DFT results

Within rev-vdW-DF2, the loss of one H atom from adsorbed CNH2 to the Mo(111) surface, leaving CNH* and H* is found to have a N–H distance in the transition state, breaking bond of 1.45 angstrom, a TS imaginary mode frequency with a frozen slab (absolute value) of 1427 cm⁻¹, a net adsorbate charge at the transition state from Bader analysis of -1.22 e and a zero-point energy correction to the forward activation energy of -0.25 eV.

the gas-phase dissociative ionization e⁻ + Hdmpd → (CH3)2CCHCCH2 + CH3⁺ + 2 e⁻ (parent molecule: 2,4-dimethyl-1,3-pentadiene) was studied in r2SCAN-D4//ωB97X-D3(BJ), where its 0 K thermochemical threshold energy equals 13.35 eV.

gaseous InCl3(NMe3) (name: trichloro(trimethylamine)indium) was studied in r2SCAN-D4//ωB97X-D3(BJ) (remark: not checked against measurements), where its vertical ionization energy equals 9.98 eV, its IE_ad (cation made up of loosely associated fragments) equals 8.67 eV, its EA_ad equals 1.43 eV and its vertical detachment energy of the anion equals 2.50 eV.

(Sc, Sb) co-doped anatase TiO2 (4 Sc_Ti + 4 Sb_Ti in 8 f.u.) (lowest-energy arrangement identified, zero stress, space group I-4m2) was studied in r2SCAN+rVV10 (remark: not checked against measurements), where its average distance from Sb to its bonded neighbors equals 1.981 angstrom, its length of the shortest bond to any antimony atom equals 1.955 angstrom, its ECoN(Sb) equals 6, its maximum atomic displacement of Sb relative to its ideal position equals 0.00 angstrom, its average distance from Sc to its bonded neighbors equals 2.094 angstrom and its length of the shortest bond to any scandium atom equals 2.058 angstrom.

An O atom (bonded to 1 In and 2 Zn; 2.78 Å from the defect) at an O vacancy (charge 0; the missing O was bonded to 1 Ga and 3 Zn; nearest metals Zn at 1.5 Å, Zn at 1.6 Å, Zn at 1.6 Å, Ga at 2.7 Å and In at 3.5 Å) in amorphous In-Ga-Zn oxide (In:Ga:Zn = 1:2:1) was studied in HSE06 on r2SCAN geometries (remark: such values missed their lab check; a learned potential made the glass), where its ¹⁷O NMR quadrupolar coupling parameter C_Q equals 4.98 MHz.

(cyclopentadienyl)tris(dimethylamido)hafnium adsorbed on a full inhibitor layer of butyl(dimethylamino)dimethylsilane (bound by SiMe2(nBu)(NMe2) + H* → SiC6H15* + C2H7N; 2.5 per nm²), less one molecule per cell, on amorphous HfO2 with 6.7×10¹⁴ OH/cm² (in-plane cell area 1.19 nm², pressure of the gas 10 Pa) was studied in transition-state theory on optB88-vdW//r2SCAN+rVV10 (remark: not checked against measurements; one patch of a glass that a learned potential made; with estimated vibrations), where its log10 of the equilibrium fractional coverage by the intact molecule at 250 °C, ignoring reactions equals -4.2.

Within ωB97M-V/SMD//B3LYP-D4, aqueous Si–N cleavage of the Si(NH2)3-N(SiH3)2 cluster model of SiN_x with water as the reactant and H3PO4 as the promoter (3 additional explicit H₂O, etchant at 1 mol L⁻¹, alternative pathway (associative) rather than the lowest found) (remark: this method missed its lab check; ωB97M-V's Si-N barriers are far below those from measured etch rates) is found to have a Gibbs free energy barrier at 25 °C (largest rise from the reactants or any preceding minimum) of 96.2 kJ mol⁻¹.

The reaction O-SiCl3* + H2O + H2O → O-SiCl2(OH)* + HCl + H2O (co-reactant's ligand exchange; following O-H* + SiCl4 → O-SiCl3* + HCl; the grafted Si is bonded to one O of the surface) on hydroxylated (101) surface of α-cristobalite SiO2, 4.9 OH nm⁻², all single silanols (1.63 nm² supercell) was studied in ωB97M-V//r2SCAN+rVV10 with a CCSD(T) cluster correction (remark: r2SCAN+rVV10 missed its lab check on barriers; a higher saddle may lie on the way), where its activation barrier from the adsorbed state equals 0.76 eV, its apparent activation energy (TS relative to the separated reactants) equals -0.60 eV, its reverse barrier relative to an intermediate state equals 0.53 eV and its Ea,overall incl. desorption (largest energy increase from any state to a later one) equals 1.21 eV.

Within ωB97X-D3(BJ), gaseous In(NMe3)⁺ (singlet, cation of: (trimethylamine)indium) is found to have a R_In–N of 2.393 angstrom.

the reaction Ru(acac)2(CO)2* + H* → Ru(acac)(CO)2* + Hacac* on Ru(0001) precovered with 5.0 H per nm² (1.59 nm² cell, Hacac: acetylacetone (enol), acac: acetylacetonate) was studied in r2SCAN+rVV10//rev-vdW-DF2 (remark: the same calculation in rev-vdW-DF2 missed its lab check on clean surfaces' barriers; the search may have missed a lower arrangement of the layer; only an estimate, as no saddle converged), where its Ea relative to separately adsorbed reactants equals 1.57 eV.

Within RPBE on rescaled r2SCAN geometries, vacancy-trapped oxygen in cubic palladium in Fm-3m, #225 (equilibrated vacancies, P_O2 = 1 bar, provided no compound phase forms) (remark: not checked against measurements; run without spin, though r2SCAN would give the crystal moments) is found to have a log10 of the equilibrium concentration of dissolved O in atoms per host atom at 100 °C of -20.2, a log10 of the equilibrium concentration of dissolved O in atoms per host atom at 400 °C of -12.8 and a log10 of the equilibrium concentration of dissolved O in atoms per host atom at 800 °C of -9.3.

Within DD-PBE0, oxygen interstitial (O_i) in a-In-Ga-Zn-O with In:Ga:Zn = 1:1:4 (at a site where it rests at charge 0 as a peroxide ion, with O bonded to Ga at 1.87 Å, Zn at 2.01 Å, and O bonded to In at 2.10 Å, Ga at 2.16 Å) (remark: a learned potential made the glass; not checked against measurements, and a related check on crystals missed; one site in one model; includes a lasting rearrangement of the glass) is found to have an Ec − ε(0/-2) of 1.99 eV and an ε(0/-2) − Ev of 1.33 eV.

Within DFT (r2SCAN), an O atom (of a hydroxyl; neighbours Zn at 2.00 Å (which has 4 O), Zn at 2.03 Å (4 O), Zn at 2.04 Å (4 O); H at 0.978 Å; 0.98 Å from the defect) at interstitial H (charge +1; as a hydroxyl; nearest metals Zn at 2.3 Å, Zn at 2.6 Å, Zn at 2.6 Å, Zn at 2.7 Å and Ga at 2.8 Å) in amorphous InGaZnO4 (remark: not checked against measurements; a learned potential made the glass; without the cell's charged background, about 0.2 eV higher per unit of positive charge; with the core hole its sign may differ) is found to have an initial-state chemical shift of the O 1s binding energy from its mean in the defect-free film of 0.24 eV and an initial-state ΔBE(O 1s) vs. the same atom without the defect of 0.48 eV.

Within DFT (r2SCAN), Mn at the Σ9 (114)[1-10] symmetric tilt grain boundary in fcc Cu (one solute atom per 1.08 nm²) (remark: not checked against measurements) is found to have a surface segregation energy from a substitutional site in bulk Cu, solute at its most stable site on either fracture surface (negative if bound) of -0.23 eV.

Within HSE06-D3(BJ)//r2SCAN+rVV10, TiBr4 adsorbed on H/Si(100)-(2×1) at one H per dimer atom (surface cell area 1.18 nm²) (remark: not checked against measurements) is found to have an E_ads of the molecule (negative = bound) of -0.65 eV.

Within DD-RSH-CAM, interstitial Ar in ZrO2 in Pca21 (remark: the carriers may be the host's own; a lower state may be missing; a further charge may be stable; this method missed its lab check) is found to have a minimum stable charge state of -2 e.

the third intermediate in the aqueous cleavage of the Hf-O bond of Hf(OH)3-OTi(OH)3 (a cluster model of doped or mixed HfO2) by HF2⁻ (3 further explicit waters, etchant at 1 mol/L, a path on which the metal first binds the new group; at this point: with the bond whole and a new group other than water on the metal) was studied in ωB97M-V/SMD//B3LYP-D4, where its Hf-O WBO (bond to leaving group) equals 0.37, its central Hf atomic charge (IAO) equals 1.76 e and its net atomic charge of the leaving O from IAO population analysis equals -0.81 e.

the gas-phase reaction SiCl3OCH3 → SiHCl3 + HCHO was studied in ωB97M(2)//PBE0-D3(BJ), where its reaction enthalpy at 298 K equals 197.5 kJ mol⁻¹.

Within r2SCAN+rVV10//rev-vdW-DF2, the reaction Ru(tmm)(CO)3(g) + 3 [AlH(CH3)2]2(g) → RuAl6(s) + CH3C(CH2)CH3(g) + 3 CO(g) + 2 H2(g) + 12 CH3(g) (tmm: trimethylenemethane) (remark: this method missed its lab check, putting depositions too far uphill) is found to have an electronic energy change of the reaction, ΔE of 20.63 eV, a reaction free energy at 200 °C with each gas at 1 bar of 10.23 eV, a reaction free energy at 300 °C with each gas at 1 bar of 8.32 eV and a reaction free energy at 400 °C with each gas at 1 bar of 6.43 eV.

Within PBE0-D3(BJ)//ωB97X-D3(BJ), gaseous WCp (name: (cyclopentadienyl)tungsten) (remark: the doublet is spin-contaminated, so the true gap may differ much; a ground state's spin is unsure; a structure keeps a stray imaginary mode) is found to have an electronic energy of the doublet relative to the quartet of 0.34 eV.

an isolated V⁰–Cr⁰ atom pair (lowest state identified, spin-unrestricted SCF) was studied in scalar-relativistic LDA (remark: unlike r2SCAN's), where its N↑ − N↓ at 0.35 Å separation equals 1.

Cl loss from adsorbed cyclo[C(CH3)(SiCl2)CHCHCHCH] to give adsorbed cyclo[C(CH3)(SiCl)CHCHCHCH] and adsorbed Cl on Sc/Si-terminated ScSi(010) (axes ordered c < a < b) was studied in harmonic transition-state theory on RPBE//rev-vdW-DF2, where its decadic logarithm of the forward rate coefficient in s⁻¹ at 200 °C equals 9.5, its decadic logarithm of the forward rate coefficient in s⁻¹ at 300 °C equals 10.1 and its decadic logarithm of the forward rate coefficient in s⁻¹ at 400 °C equals 10.5.

Within rev-vdW-DF2, the loss of one H atom from adsorbed SiHCH3 to the Co/Si-terminated CoSi(100) surface, leaving SiCH3* and H* (remark: not checked against measurements) is found to have a ΔE_rxn (species adsorbed separately) of 0.29 eV.

CH3CCH on the Al/Ni-terminated (110) surface of NiAl was studied in detailed balance with unit sticking on RPBE//rev-vdW-DF2 (remark: the same calculation in rev-vdW-DF2 missed its lab check on binding energies), where its log10 of the thermal desorption rate constant k_des in s⁻¹ at 200 °C equals 5.8, its log10 of the thermal desorption rate constant k_des in s⁻¹ at 300 °C equals 7.8 and its log10 of the thermal desorption rate constant k_des in s⁻¹ at 400 °C equals 9.2.

a single Cu interstitial in amorphous SiO2 containing one OH group for every six Si atoms (charge state -1, EF at midgap, averaged over the lowest-energy site of each cell) was studied in DFT (r2SCAN) (remark: not checked against measurements; the glass is a bond-switching model), where its insertion energy relative to bulk Cu equals 3.22 eV and its formation energy with μ_Cu set to the energy of an isolated Cu atom equals -0.67 eV.

Within harmonic transition-state theory on RPBE//rev-vdW-DF2, [Al(N(CH3)2)2(acac)](ad) → [Al(N(CH3)2)(acac)](ad) + N(CH3)2(ad) on CoAl(110) (Al/Co termination) (acac: acetylacetonate) (remark: the program warned about an electronic state; the reactant is unbound in this method, so this means little) is found to have a decadic logarithm of the forward rate coefficient in s⁻¹ at 200 °C of 4.4, a decadic logarithm of the forward rate coefficient in s⁻¹ at 300 °C of 6.1 and a decadic logarithm of the forward rate coefficient in s⁻¹ at 400 °C of 7.3.

Within r2SCAN with HSE06 band edges, Mo_Al in monoclinic GaAl7N8 in Cm, #8 (ordered-alloy cell, site 4b, N coordination number 4, mean interatomic distance to these N atoms 1.89 Å) (remark: less sure for a partly filled d or f shell; the host's gap may be too narrow) is found to have an ε(+2/+1) − Ev of 1.76 eV, an Ec − ε(+2/+1) of 3.46 eV, an ε(+1/0) − Ev of 3.87 eV, an Ec − ε(+1/0) of 1.35 eV, an ε(0/-1) − Ev of 4.48 eV and an Ec − ε(0/-1) of 0.75 eV.

Within scalar-relativistic ωB97M-V, an isolated pair of neutral Sn and W atoms (lowest electronic state found, relative to the separate atoms) (remark: not checked against measurements) is found to have a V(r = 0.9 Å) of 446.4 eV and a V(r = 1 Å) of 282.1 eV.

the gas-phase reaction MoCl6 + H2O → MoCl5(OH) + HCl was studied in PBE0-D3(BJ) (remark: not checked against measurements), where its reaction enthalpy at 298 K equals -0.2 kJ mol⁻¹ and its entropy of reaction at 298 K and 1 bar equals 20 J/(mol K).

aqueous [Ce(SO4)(H2O)7]⁺ (dodecahedral, doublet, ligand bound by 1 sulfuryl O; ligand, in any protonation state: sulfate) was studied in B3LYP-D4/C-PCM with 12 explicit outer waters, where its mean bond length from Ce to the ligand's sulfuryl O equals 2.518 Å, its Ce–water bond distance (avg.) equals 2.579 angstrom, its number of solute–H···OH₂ hydrogen bonds to the outer waters equals 12 and its number of solute–outer water hydrogen bonds with the solute as acceptor equals 8.

Within ωB97M-V//ωB97X-D3(BJ), gaseous BMeI (name: iodo(methyl)boron) is found to have a B(2p) character of the hole left by vertical ionisation of 44 %, an I(5p) character of the hole left by vertical ionisation of 20 %, a B(2s) character of the hole left by vertical ionisation of 18 %, a H(1s) character of the hole left by vertical ionisation of 5 %, a fraction of the orbital vacated by vertical ionization not spanned by the occupied free-atom shells of 8 % and an RMS radius of the orbital vacated by vertical ionization of 1.8 angstrom.

Within LC-ωPBE-D3(BJ)/SMD//B3LYP-D4 with no outer waters, the reaction of [MoO4]²⁻ with C2H5NO2 in water to give [MoO3(C2H3NO2)]²⁻ and H2O (ligand, in any protonation state: acetohydroxamate) (remark: not checked against measurements, and ωB97M-V/SMD's mean absolute error on binding constants is 8.1 log units) is found to have a log K at 25 °C of -1.0.